When KNaSbNbO6 [F-43m] is calculated with r²SCAN (remark: doubtful: it includes the strain energy of another functional's geometry), the K2SbNbO6–Na2SbNbO6 mixing energy (Fm-3m endmembers as reference) is 2.801 meV per atom.